Computed values

monoclinic Sc2Pd3Au4 in #12, (100) surface plane, 8.6 Å thin film by BLYP (remark: doubtful: it includes the strain energy of another functional's geometry) => specific surface energy 1.2 J m-2